With r2SCAN+rVV10, we obtain for CuNpTe3Tl [Cmcm] an effective mass of electrons of 3.00 m_e.
With r2SCAN+rVV10, we obtain for C12H23Al2NO [P-1] an effective mass of electrons of 29.00 m_e.
Calculations on CsK2I3 [Immm] with r2SCAN+rVV10 yield an effective mass of electrons of 0.36 m_e.
Calculations on Rb3NdY2S6 [C2/m] with r2SCAN+rVV10 yield an effective mass of electrons of 0.56 m_e.
Calculations on C6H8Cl4N4Pt [C2/c] with r2SCAN+rVV10 yield an effective mass of electrons of 2.20 m_e.
With r2SCAN+rVV10, we obtain for Cd3Cl8Rb2 [C2/m] an effective mass of electrons of 0.47 m_e.
Calculations on C5H6N3Br [P-1] with r2SCAN+rVV10 yield an effective mass of electrons of 3.60 m_e.
Calculations on BaAgF5 [C2/c] with DFT-r2SCAN yield an effective mass of electrons of 7.50 m_e.